Computed values

GLLB-SC predicts that a nanosheet of Mo2SeS3 (isotropic in-plane strain of +0.8%) has an electron effective mass of 0.43 m_0. PBEsol predicts that AlSc2YN4 (space group Cm, No. 8) (+1.5% equibiaxial strain in (100), other strain components zero) has an electron effective mass of 0.26 m_0.